monoclinic RbNaH$_2$O$_2$ (#6), (001)-plane biaxial strain: +2% / SevenNet-0 (machine-learned potential) (remark: without LO-TO splitting) / ω$_{max}$(Γ) 3767 cm⁻¹
orthorhombic Pt$_4$GeSi$_3$ (#26), under uniaxial strain of -2% in the [010] direction / DFT (r2SCAN) (remark: doubtful: the average over energy may be far from the value at the Fermi level itself, and can even change the other way) / DOS near E$_F$ (about ±0.4 eV) 0.232 states/eV per atom
cubic SnOS (#198), under uniaxial strain of +1% in the [110] direction / rev-vdW-DF2 (remark: doubtful: it includes the strain energy of another functional's geometry) / strain energy E$_s$ 0.563 meV atom⁻¹
SnWO5 (Cc), -1% uniaxial strain along [010] / DFT-PBEsol (remark: doubtful) / conduction-band effective mass 1.43 m_e